Computed values

CdMg3O4 [P3m1], +5.4% shear strain between [0001] and [11-20] by MACE-MPA-0 (machine-learned potential) => energy relative to the unstrained cell 3.889 meV/atom, shear stress 1.752 GPa
rhombohedral CMoNNb [R3m], -2% (0001) biaxial strain by WC => volume 10.5 Å³ per atom
trigonal C2SiSn [P3m1], P3m1 chemical order, 38% hetero-pairs by DFT-HSE06 (remark: doubtful: it includes the strain energy of another functional's geometry) => energy relative to the P3m1 order with 25% unlike pairs -7.154 meV/atom
tetragonal FeSe2Zn [P-4m2] by rev-vdW-DF2 => volume 21.1 Å³ per atom
rhombohedral GeLi2O6Te [R3], +2% (0001) biaxial strain by DFT-PBE => strain normal to the (0001) plane -1.155 %
tetragonal Co2FeNi [P4/mmm] by DFT-PBEsol => formation energy -0.02 eV per atom
trigonal MoN2W [P-3m1] by PET-OMAD-S (machine-learned potential) (remark: without LO-TO splitting) => highest zone-center phonon 629 cm⁻¹
EuSrO2 [P4/mmm] by DFT-PBE => density of states within about 0.2 eV of the Fermi level 0.414 states/eV per atom, mean Fermi velocity 1.124 10⁵ m/s, spin polarisation near the Fermi level 87.82 %, largest spin moment on one atom 6.609 μB